Computed values

formula; symmetry; case; functional; remark; result
klockmannite cupric selenide; P6_3/mmc; input structure in space group P63/mmc; rev-vdW-DF2; -; D(E) averaged from about 0.4 eV below to about 0.4 eV above EF 0.338 states/eV per atom
Cr5Te8; P-3m1; 2 GPa; GGA-PBE; -; "D(E) averaged from about 0.4 eV below to about 0.4 eV above EF 0.445 states/eV per atom; degree of spin polarisation around EF 62.93 %; largest on-site spin moment 2.963 μB"
SnZrSe4; Imma; (100) biaxial strain, ε = +2%; GGA-PBE; -; "D(E) averaged from about 0.4 eV below to about 0.4 eV above EF 0.303 states/eV per atom; elastic strain energy 3.762 meV per atom; average in-plane normal stress (+ tensile, − compressive) 1.034 GPa"
bcc elemental antimony; -; -; r²SCAN; -; "D(E) averaged from about 0.4 eV below to about 0.4 eV above EF 0.596 states/eV per atom; ΔE relative to Pm-3m 271.3 meV per atom"
W2MoReS8; P-6m2; at 2 GPa; GFN1-xTB (tight binding); doubtful: it relaxed to a cell whose proportions differ from the given one's by over 8%; D(E) averaged from about 0.4 eV below to about 0.4 eV above EF 0.247 states/eV per atom
Co2MnWP2; Pmn2_1; (100) biaxial strain, ε = +1%; GGA-PBEsol; -; "D(E) averaged from about 0.4 eV below to about 0.4 eV above EF 0.740 states/eV per atom; degree of spin polarisation around EF 2.11 %; largest on-site spin moment 2.721 μB; elastic strain energy 1.932 meV per atom; average in-plane normal stress (+ tensile, − compressive) 2.784 GPa"
niobium(IV) sulfide (NbS2); -; two-dimensional crystal; GGA-PBE; -; D(E) averaged from about 0.4 eV below to about 0.4 eV above EF 0.493 states/eV per atom
Ta2NbAl9; Fmmm; +1.6% uniaxial strain along [001]; LAK; -; D(E) averaged from about 0.4 eV below to about 0.4 eV above EF 0.148 states/eV per atom
Si7C4Ge3; R3m; under biaxial strain of -2.25% in the (0001) plane, other dimensions fixed; GGA-PBE; -; "D(E) averaged from about 0.4 eV below to about 0.4 eV above EF 0.242 states/eV per atom; elastic strain energy 11.65 meV per atom; average in-plane normal stress (+ tensile, − compressive) -5.767 GPa"
Pt2S2SeTe; C2/m; +1% uniaxial strain parallel to [010]; r2SCAN+D3(BJ); -; "D(E) averaged from about 0.4 eV below to about 0.4 eV above EF 0.197 states/eV per atom; elastic strain energy 0.858 meV per atom; uniaxial stress (tension positive) 1.053 GPa"
NbW3Se8; Pmm2; -2% uniaxial strain along [100]; PBE+D3(BJ); -; "D(E) averaged from about 0.4 eV below to about 0.4 eV above EF 0.276 states/eV per atom; elastic strain energy 4.959 meV per atom; uniaxial stress (tension positive) -3.913 GPa"
SrRuO3; Pnma; -; GGA-PBEsol; -; D(E) averaged from about 0.4 eV below to about 0.4 eV above EF 0.833 states/eV per atom
MoWN2; P3m1; (0001) biaxial strain, ε = -1.2%; DFT-LDA; -; D(E) averaged from about 0.4 eV below to about 0.4 eV above EF 0.672 states/eV per atom
MoTi5N6; C2/m; -2.4% uniaxial strain parallel to [001]; GGA-PBEsol; -; "D(E) averaged from about 0.4 eV below to about 0.4 eV above EF 0.429 states/eV per atom; elastic strain energy 7.503 meV per atom; uniaxial stress (tension positive) -10.70 GPa"
NbSiCSn; Cm; on the lattice of GeSiCSn; GGA-PBE; -; D(E) averaged from about 0.4 eV below to about 0.4 eV above EF 0.456 states/eV per atom
Co2CuO2S2; Imma; +0.5% uniaxial strain parallel to [001]; GGA-PBEsol; doubtful; D(E) averaged from about 0.4 eV below to about 0.4 eV above EF 0.562 states/eV per atom